| Crystal | Space group | Case | Theory | Remark | Result |
|---|---|---|---|---|---|
| rhombohedral SnHf2S3Se3 | R3 | fixed Hf2TiS3Se3 cell | TPSS | - | calculated bandgap 0.26 eV |
| tetragonal AlCa3N3 | P4/mmm | -1% uniaxial strain parallel to [001] | HSE06 | without LO-TO splitting | top zone-centre optical mode 1014 cm^-1 |
| hexagonal AuAgY2Te | P-6m2 | pressure: 3 GPa | HISS | - | min. optical phonon freq. at Γ (imag. as negative) 53.23 cm^-1 |
| orthorhombic Ga3NP2 | Imm2 | - | PBEsol | - | calculated Eg (direct) 0.293 eV |
| AgCuO2 | C2/m | - | PBEsol | - | calculated bandgap 0.00 eV |
| monoclinic NiInO2 | C2/m | - | vdW-DF-cx | - | density of states N(E) averaged over approximately EF ± 0.4 eV 0.571 states/eV per atom; spin polarization ratio near the Fermi energy 49.69 %; highest spin moment of any atom 0.666 μB |
| rhombohedral LiBrF6 | R-3m | - | rMS-RPBEl | - | volume 20.6 Å³/atom |
| monoclinic RbFrS4 | C2/m | - | HSE06 | - | density of states N(E) averaged over approximately EF ± 0.4 eV 0.295 states/eV per atom |
| rhombohedral W2MoB6 | R-3m | - | RPA@r2SCAN | doubtful: the cell and its end members may not have kept one structure | enthalpy of mixing ΔH_mix from the P6/mmm end members MoB2 and WB2 -2.630 meV atom⁻¹ |
| monoclinic Sn3PdCa2 | Cm | - | MACE-MPA-0 (machine-learned potential) | without LO-TO splitting | top zone-centre optical mode 160 cm^-1 |
| tetragonal ordered Mg0.5Zn0.5Se0.25Te0.75 | P-4m2 | - | rSCAN | doubtful: it includes the strain energy of another functional's geometry | formation energy per atom -0.84 eV per atom |
| tetragonal Zn2CdS3 | I-4m2 | +2.25% (001) biaxial strain, out-of-plane dimension fixed | LDA | - | effective mass of electrons 0.13 m₀ |
| trigonal PbSi5C4Ge2 | P3m1 | - | MS1 | - | volume 14.7 Å³/atom |
| trigonal ordered Ga0.75Al0.25P0.25As0.75 | P3m1 | -2% equibiaxial strain in (0001) | r2SCAN | - | volume 21.4 Å³/atom |
| monoclinic ordered Al0.75Ga0.25Se0.5S0.5 | Pm | - | HSE06+D3 | - | D_calc 3.281 g cm⁻³; mean distance to the closest neighbouring atom 2.342 Å; cell length a 6.327 Å; length of lattice vector b 3.659 Å; unit-cell edge length c 8.396 Å; cell angle beta (conventional cell) 104.0 degrees |
| tetragonal GaAuMg2Se4 | I-42m | pressure: 8 GPa | r2SCAN | - | min. optical phonon freq. at Γ (imag. as negative) -33.98 cm^-1 |